amorphous GaZnO_x (Ga/Zn = 1/2), Zn atom (bonded to 4 O; 2.44 Å from the defect) at interstitial H (charge -1; as a hydroxyl; nearest metals Zn at 2.4 Å, Ga at 2.6 Å, Zn at 2.6 Å, Ga at 2.6 Å and Zn at 3.0 Å) / HSE06 on r²SCAN geometries (remark: such values missed their lab check; a learned potential made the glass; metals trap two of the electrons, and in HSE06 such forms are almost never as stable as charge +1) / ⁶⁷Zn NQCC (C_Q) 24.1 MHz
amorphous In-Ga-Zn-O (In:Ga:Zn = 1:3:6), Zn atom (bonded to 4 O and 1 H; to 4 O without the defect; 1.85 Å from the defect) at an O vacancy holding one H (charge +1; as H on metal; the missing O was bonded to 2 Ga and 2 Zn; nearest metals Zn at 1.8 Å, Ga at 1.9 Å, Ga at 2.4 Å, Zn at 2.4 Å and Ga at 3.5 Å) / HSE06 on r²SCAN geometries (remark: such values missed their lab check; a learned potential made the glass) / ⁶⁷Zn NQCC (C_Q) -17.2 MHz
amorphous InZnO_x (In/Zn = 2/1), Zn atom (bonded to 4 O; 3.83 Å from the defect) at interstitial H (charge -1; as a hydroxyl; nearest metals Zn at 2.5 Å, Zn at 2.6 Å, Zn at 2.6 Å, In at 2.7 Å and In at 2.8 Å) / r²SCAN (remark: such values missed their lab check; a learned potential made the glass; it may ionize in a larger cell; metals trap two of the electrons, and in HSE06 such forms are almost never as stable as charge +1) / ⁶⁷Zn NQCC (C_Q) 25.7 MHz / ηQ 0.52
amorphous In-Ga-Zn-O (In:Ga:Zn = 2:1:3), Zn atom (neighbours O at 1.88, 2.00 and 2.08 Å; H at 1.62 Å; nearest metal In at 2.82 Å; 1.62 Å from the defect) at interstitial H (charge -1; as H on metal; nearest metals Zn at 1.6 Å, In at 1.9 Å, Zn at 2.4 Å, Zn at 2.5 Å and Ga at 2.9 Å) / r²SCAN (remark: such values missed their lab check; a learned potential made the glass; usually not the lowest form at this charge) / ⁶⁷Zn NQCC (C_Q) -27.7 MHz / ηQ 0.20
amorphous InGaZnO4 of low density (5.53 g/cm³), Zn atom (bonded to 4 O; 3.42 Å from the defect) at an O vacancy with one H 2.6 Å away (charge -1; as H on metal; the missing O was bonded to 2 In and 1 Zn; the metals nearest to the vacant site are In at 1.5 Å, In at 1.9 Å, Zn at 3.3 Å, Zn at 3.4 Å and Zn at 3.5 Å) / HSE06 on r²SCAN geometries (remark: such values missed their lab check; a learned potential made the glass; the structure isn't a minimum in HSE06; metals trap two of the electrons, and in HSE06 such forms are almost never as stable as charge +1) / ⁶⁷Zn NQCC (C_Q) -14.7 MHz
amorphous InZnO_x (In/Zn = 1/2), Zn atom (bonded to 4 O; to 5 O without the defect; 2.21 Å from the defect) at an O vacancy (charge +2; the missing O was bonded to 1 In and 3 Zn; nearest metals Zn at 1.6 Å, Zn at 2.2 Å, Zn at 2.2 Å, In at 3.2 Å and In at 3.3 Å) / HSE06 on r²SCAN geometries (remark: such values missed their lab check; a learned potential made the glass; includes a lasting rearrangement of the glass) / ⁶⁷Zn NQCC (C_Q) 16.6 MHz
amorphous GaZnO_x (Ga/Zn = 1/5), Zn atom (bonded to 4 O; 3.00 Å from the defect) at an O vacancy holding two H (charge 0; as two H on metals; the missing O was bonded to 4 Zn; nearest metals Zn at 2.0 Å, Zn at 2.1 Å, Zn at 2.4 Å, Zn at 2.8 Å and Zn at 2.9 Å) / LAK on r²SCAN geometries (remark: such values missed their lab check; a learned potential made the glass; includes a lasting rearrangement of the glass; the sign means little, as η is near 1) / ⁶⁷Zn NQCC (C_Q) 12.6 MHz
amorphous In-Ga-Zn-O (In:Ga:Zn = 3:2:1), Zn atom (bonded to 5 O; to 4 O without the defect; 2.41 Å from the defect) at interstitial H (charge -1; as a hydroxyl; nearest metals Zn at 2.4 Å, Zn at 2.6 Å, Ga at 2.7 Å, In at 2.7 Å and In at 3.0 Å) / HSE06 on r²SCAN geometries (remark: such values missed their lab check; a learned potential made the glass; metals trap two of the electrons, and in HSE06 such forms are almost never as stable as charge +1; includes a lasting rearrangement of the glass) / ⁶⁷Zn NQCC (C_Q) 16.7 MHz
amorphous InZnO_x (In/Zn = 1/5), Zn atom (bonded to 4 O at 1.92 to 2.11 Å), defect-free, melt-quenched sample 4 / r²SCAN with semicore states (remark: such values missed their lab check; a learned potential made the glass; the sign means little, as η is near 1) / ⁶⁷Zn NQCC (C_Q) 21.4 MHz
amorphous In-Ga-Zn oxide (In:Ga:Zn = 1:3:2), Zn atom (bonded to 5 O; 2.43 Å from the defect) at interstitial H (charge -1; as a hydroxyl; nearest metals Ga at 2.4 Å, Zn at 2.4 Å, In at 2.7 Å, Ga at 3.0 Å and Ga at 3.0 Å) / LAK on r²SCAN geometries (remark: such values missed their lab check; a learned potential made the glass; metals trap two of the electrons, and in HSE06 such forms are almost never as stable as charge +1) / ⁶⁷Zn NQCC (C_Q) 16.0 MHz
amorphous In-Ga-Zn oxide (In:Ga:Zn = 2:3:1), Zn atom (bonded to 3 O; to 4 O without the defect; 1.77 Å from the defect) at an O vacancy (charge 0; the missing O was bonded to 2 Ga and 1 Zn; nearest metals Ga at 1.5 Å, Zn at 1.8 Å, In at 2.5 Å, Ga at 3.0 Å and Zn at 3.2 Å) / LAK on r²SCAN geometries (remark: such values missed their lab check; a learned potential made the glass; the sign means little, as η is near 1) / ⁶⁷Zn NQCC (C_Q) -16.8 MHz
amorphous InZnO_x (In/Zn = 1/3), Zn atom (neighbours O at 1.98, 1.99 and 2.08 Å; H at 1.58 Å; nearest metal Zn at 3.00 Å; 1.58 Å from the defect) at an O vacancy holding one H (charge -1; as H on metal; the missing O was bonded to 2 In and 2 Zn; nearest metals Zn at 2.1 Å, In at 2.2 Å, In at 2.3 Å, Zn at 2.8 Å and Zn at 3.0 Å) / LAK on r²SCAN geometries (remark: such values missed their lab check; a learned potential made the glass; it may ionize in a larger cell; metals trap two of the electrons, and in HSE06 such forms are almost never as stable as charge +1) / ⁶⁷Zn NQCC (C_Q) -24.5 MHz / ηQ 0.53